Compound & Space group & Case & Method & Result \\
\hline
Cr2RuO6 & P42/mnm & - & r2SCAN+U & average volume per atom 10 Å^3/atom \\
Pt$_6$SbAsTe$_2$(10-11) surface & No. 187 & - & r2SCAN+D4 & surface energy per unit area 0.9 J/m^2 \\
Lu2ZrS5 & Pnma & - & r2SCAN+rVV10 & compression modulus 97 GPa \\
LiSc$_3$As$_2$TeS & No. 160 & - & r²SCAN & compression modulus 62 GPa \\
V3Ir2Pt & P4/mmm & - & r²SCAN & largest site-resolved magnetic moment 0.64 μB; saturation magnetization 0.00 T; Fermi-level spin polarization magnitude 0.00 %; energy of the lowest non-ferromagnetic order relative to the ferromagnetic state -6 meV per magnetic atom \\
SrPd$_3$O$_6$ & No. 65 & temperature: 300 & Boltzmann equation in PET-MAD, on a structure that the potential relaxed and DFT didn't & proportion of lattice thermal conductivity due to interband phonon tunnelling at 300 K (Boltzmann transport, machine-learned interatomic potential) 0.78 %; τ$_{4ph}$⁻¹/τ$_{tot}$⁻¹ for heat-carrying phonons at T = 300 K (machine-learned potential, Boltzmann equation) 5.7 %; κ-weighted median phonon MFP (MLIP, BTE, 300 K) 131.7 nm; a-axis lattice thermal conductivity at 300 K (BTE, machine-learned potential) 27.87 W/mK; κ$_{ph}$,b (300 K, MLIP + BTE) 24.93 W/mK; c-axis κ$_{lat}$ at 300 K from Boltzmann transport with a machine-learned force field 30.67 W/mK \\
CsRbZn$_2$MnTe$_4$ & No. 46 & - & r2SCAN+rVV10 & calculated density 5.02 g/cm³; energy above the lowest-energy combination of other phases 18 meV per atom; crystal binding energy relative to isolated atoms 2.90 eV atom⁻¹ \\
Mg$_2$N & No. 166 & spin-orbit: if heavy & r²SCAN & r2SCAN resistivity of a square wire of width 8 nm at 300 K, including any spin-orbit correction 44.1 uOhm cm \\
Sc$_3$Al$_3$C$_2$O$_5$ & No. 194 & - & HSE & minimum direct CB1–CB2 splitting near the CBM (HSE06, up to 5 eV) 0.00 eV; limited conduction-band DOS effective mass from HSE06 1.20 mₑ \\
SrCu$_2$Al$_2$Si & No. 65 & - & phonons alone in r2SCAN, at 300 K & electronic mean free path ℓ at T = 300 K calculated with r²SCAN 11.7 nm \\
Ca$_3$Hf$_2$N$_4$ & No. 164 & - & r²SCAN & difference in %R between polarizations (λ = 633 nm) 14 points; red-green coordinate a* minus yellow-blue coordinate b* 21 \\
Cs$_8$Hf$_5$O$_2$H$_2$F$_{30}$ & No. 2 & - & r2SCAN+rVV10 & enthalpy of formation -3.4 eV atom⁻¹ \\
BeH$_2$ & No. 72 & - & HSE06+D3 & theoretical electronic band gap 5.4 eV \\
TaW2B & Pmmn & - & r²SCAN & average volume per atom 14 Å^3/atom \\
La$_2$Sc$_2$O$_5$ & No. 74 & - & Boltzmann transport in two models of scattering (r2SCAN's bands fitted to HSE06's, with spin-orbit coupling) & two-signed thermoelectric power at T = 300 K -22 μV/K \\
SrLa$_2$Si$_2$S$_2$(10-17) surface & No. 166 & - & GGA-PBEsol & work function φ 2.9 eV \\